Computed values

1. SiO2 (amorphous, 4.1 surface OH per nm²), surface O atom (bonded to H and Si, and to B of the adsorbate; donating an H bond to O; 0.2 Å below the adsorbate-free surface's top heavy atom) beside intact adsorbed BF3, coverage 0.69 per nm²: PBEsol ΔSCF on r2SCAN+rVV10 geometries (remark: its lab check passed, but had no case like this; one small patch, and a learned potential made the glass; the surface is metastable, as it has a lower form; at best metastable, as a reacted form is lower) O 1s core-level binding energy (CLBE, from the surface's pre-adsorption vacuum level, aligned to one measured peak) 539.76 eV, O 1s CLS relative to the substrate component 1.60 eV
2. hydroxylated m-HfO2(-111) with terminal and bridging OH coverages of 2.3 and 2.3 nm⁻², O atom (in C2H6HfO2; bonded to C and Hf, and to Hf of the surface) of the adsorbed product of the step O-H* + O-Hf(OMe)3* → (O)2Hf(OMe)2* + MeOH (earlier: Hf(OMe)4 monomer binds at O-H and loses OMe as MeOH), coverage 0.76 per nm²: r2SCAN ΔSCF on r2SCAN+rVV10 geometries (remark: its lab check passed, but had no case like this; the product may have lower forms) O 1s core-level binding energy (CLBE, from the surface's pre-adsorption vacuum level, aligned to one measured peak) 536.42 eV, O 1s CLS relative to the substrate component 1.22 eV, initial-state term of ΔE_B(O 1s) relative to the substrate line 0.43 eV, O 1s final-state shift vs. the substrate line 0.79 eV